Compound	Space group	Case	Theory	Remark	Formation energy from the elements [eV per atom]
orthorhombic Mn₈FeCoPt₆	Fmmm	-	vdW-DF2	not the ground state; doubtful: it includes the strain energy of another functional's geometry	-0.1
monoclinic Mg₂OsRuO₈	P2	-	MACE-MPA-0 (machine-learned potential)	-	-1.7
ZrAu2Ga	Fm-3m	-	HSE06	doubtful: it includes the strain energy of another functional's geometry	-0.5
orthorhombic Ti₈InPbSn₂	Imm2	-	PBEsol	-	-0.3
monoclinic CdClI	P2₁/m	2D sheet, 1-layer	r²SCAN+D3(BJ)	-	-1.1
BeCd2SeTe2	I-4m2	-	r2SCAN	-	-0.6
tetragonal Hf₂FeIn	P4/mmm	-	WC	doubtful: it includes the strain energy of another functional's geometry	-0.2
cubic CaAuAgIn	F4̄3m	-	r²SCAN+rVV10	doubtful: it includes the strain energy of another functional's geometry	-0.5
trigonal Ag₄AlGa	P321	-	r2SCAN	-	0.0
orthorhombic Fe₂Co₃PtNi₂	Cmmm	-	vdW-DF-cx	doubtful: it includes the strain energy of another functional's geometry	-0.1
tetragonal CaY₂Zn₂	P4/mbm	-	LDA	doubtful: it includes the strain energy of another functional's geometry	-0.2
orthorhombic MgSb₂	Cmce	-	HSE06	doubtful: it includes the strain energy of another functional's geometry	-0.2
tetragonal Sc₅NiAg₄	P4/mmm	-	r2SCAN	-	-0.3
AgSbSe3	C2/m	-	HSE06	doubtful: it includes the strain energy of another functional's geometry	-0.1
monoclinic K₄TlInCl₆	C2/m	-	PBEsol	-	-1.6
cubic Ti₄H₃F₅	P4̄3m	-	SevenNet-0 (machine-learned potential)	-	-1.7